{"formula": "V5Ru3", "sg": "P4/mmm", "case": "+0.75% biaxial strain in the (001) plane", "xc": "rVV10", "near-Fermi-level density of states (DOS, window half-width ≈ 0.2 eV) [states/eV per atom]": 1.168, "elastic strain energy [meV/atom]": 1.855, "mean in-plane stress σ∥ (positive = tensile) [GPa]": 2.893}
{"formula": "orthorhombic Mg4Ce2PtCu", "sg": "No. 38", "case": "+1.12% shear strain between [100] and [010]", "xc": "mBEEF", "near-Fermi-level density of states (DOS, window half-width ≈ 0.2 eV) [states/eV per atom]": 0.765, "spin polarization P close to the Fermi level [%]": 38.67, "highest spin magnetic moment among all atomic sites [μB]": 1.053}